Calculated properties

Within r2SCAN+rVV10, the reaction Mo(cht)(CO)3 → Mo(cht)(CO)3* (between the inhibitors; Mo(cht)(CO)3 = tricarbonyl(cycloheptatriene)molybdenum) at a full inhibitor layer of ethanol (bound by EtOH → C2H5O* + ½ H2; 5.9 per nm²) on Mo(110) (clean surface) (A = 1.54 nm² per cell) (remark: not checked against measurements; the inhibitors move aside, over an unknown barrier; the top may be a constrained point on the way into the layer) is found to have a transition-state energy (relative to the separated reactants) of 1.09 eV and an activation barrier (from the adsorbed state) of 1.66 eV.
the loss of Cl⁻ from AuCl(CO) on gas-phase electron attachment to leave neutral Au(CO) was studied in CCSD(T)//ωB97X-D3(BJ) (remark: not checked against measurements), where its thermochemical threshold energy at 0 K equals 1.08 eV.
Within rev-vdW-DF2, CH3CH2O adsorbed on Ir(111) is found to have a shortest bond from adsorbate O to surface Ir of 2.17 Å, a C-H bond length within the adsorbate of 1.10 Å, a C-C bond length within the adsorbate of 1.51 Å and a C-O bond length within the adsorbate of 1.46 Å.
Within r2SCAN+rVV10, Sc-doped tetragonal (P42/nmc) Hf0.5Zr0.5O2 with Sc on 12.5% of cation sites and compensating vacancies on 3.12% of O sites (coherent with the (001) plane of the polar phase at 0% biaxial strain, in its own most stable orientation, one SQS supercell (Hf14Zr14Sc4O62)) is found to have a density of 7.724 g/cm³ and an effective polar phonon frequency of 184 cm-1.
polar orthorhombic (Pca21) Hf0.5Zr0.5O2 with Mg on 3.12% of the cation sites and compensating vacancies on 1.56% of the O sites ((111) film at +2% biaxial strain, one quasi-random Zr16Hf15MgO63 cell, uniform polarization reversal with the polar and spacer layers swapping roles) was studied in r2SCAN+rVV10 (remark: another path to the same state is lower), where its volume per cation site (at the transition state) equals 35.83 Å³ and its calculated band gap (at the transition state) equals 4.32 eV.
Within HSE06 on r2SCAN+rVV10 geometries, cubic zinc-blende GaN with 8.33% of the cations substituted by Sb (zero pressure, one Ga44Sb4N48 SQS) (remark: not checked against measurements) is found to have a highest filled level relative to the wurtzite phase's (aligned at the anions) of 0.51 eV and a lowest empty level relative to the wurtzite phase's (aligned at the anions) of -0.10 eV.
The reaction Si-Si + NH3 → Si-NH2 + H-Si of one molecule with one Si-Si bond in hydrogenated amorphous silicon carbide (SiC:H) with 42% H (modelled as Si40C44H60) (at the bond with the lowest transition state found) was studied in PBE0-D3(BJ) on r2SCAN+rVV10 geometries (remark: barely checked against measurements; the glass is a bond-switching model; probably about 0.2 eV too low, to judge by coupled cluster on molecules), where its activation barrier (from the molecule's lowest state beside the bond) equals 1.55 eV.
Within RPBE//rev-vdW-DF2, the conversion of cyclo[CH2CH2CHCHCH] to cyclopentadiene and atomic hydrogen (all species adsorbed) on the cobalt/silicon-terminated (110) plane of CoSi2 (remark: not checked against measurements) is found to have a reaction energy (each species adsorbed separately) of 0.12 eV.
Within B2GP-PLYP-D3(BJ)//ωB97X-D3(BJ), the gas-phase dissociation triaz → (CH3)2CHNN + NiPr (parent molecule: the neutral radical of the 1,3-diisopropyltriazenido ligand) (remark: not checked against measurements) is found to have a bond dissociation energy at 0 K of 1.53 eV.
The reaction Cl* + BuSH → SBu* + HCl (BuSH = butanethiol) on Cu(100), with half a layer of Cl in fourfold hollows (c(2×2)) (lateral cell area 1.01 nm², under 10 Pa of gas) was studied in transition-state theory on r2SCAN+rVV10 (remark: this method missed its lab check on sticking probabilities), where its log10 of the net rate per site in s⁻¹, ignoring competing reactions (150 °C) equals -11.5, its log10 of the net rate per site in s⁻¹, ignoring competing reactions (250 °C) equals -9.6, its log10 of the net rate per site in s⁻¹, ignoring competing reactions (350 °C) equals -8.3 and its log10 of the net rate per site in s⁻¹, ignoring competing reactions (450 °C) equals -7.3.
Within PBEsol ΔSCF on r2SCAN geometries, a palladium dopant on a zirconium site (PdZr) in baddeleyite (zirconia) (charge 0, atom: O with 1 Pd at 1.96 Å and 2 Zr at 2.09 to 2.12 Å, 2.0 Å from the defect) (remark: such values missed their lab check) is found to have a core-level O 1s binding-energy shift (relative to the same site in the perfect crystal) of 0.48 eV and a core-level O 1s binding-energy shift (relative to the mean over O's sites in the perfect crystal) of 0.25 eV.
the gas-phase dissociative electron attachment e⁻ + Mo(allyl) → Mo + allyl⁻ was studied in PBE0-D3(BJ)//ωB97X-D3(BJ) (remark: not checked against measurements), where its thermochemical threshold energy at 0 K equals 1.32 eV.